Computed values

In_Al point defect close to the interface of amorphous Al2O3 on amorphous InGa3Zn2O8, 2.3 Å into the amorphous Al2O3 from interface 2, at a site bonded to 4 O
functional: HISS
remark: one site in one model; shallow levels aren't counted
stable charge state at the a-InGa3Zn2O8 VBM: 2 e
stable charge state at the CBM of amorphous InGa3Zn2O8: 0.00 e

In_Hf point defect close to the interface of amorphous HfO2 on amorphous InGa3Zn2O8, 1.4 Å into the amorphous HfO2 from interface 2, at a site bonded to 6 O
functional: TASK
remark: one site in one model; shallow levels aren't counted
stable charge state at the a-InGa3Zn2O8 VBM: 1 e
stable charge state at the CBM of amorphous InGa3Zn2O8: -1 e